Crystal & Symmetry & Case & Functional & Remark & Result \\
\hline
RuO2 & I41/amd & - & WC & doubtful: it includes the strain energy of another functional's geometry & energy relative to the Pa-3 structure 166.1 meV/atom \\
RuNiAl3 & I4mm & at 5 GPa & PBE & - & lattice constant a 3.058 Å; lattice constant c 13.89 Å; density 6.155 g/cm³; mean distance to the nearest neighbour 2.512 Å; shortest distance from Ni to its first shell of neighbours 2.472 Å; longest distance from Ni to its first shell of neighbours 3.058 Å \\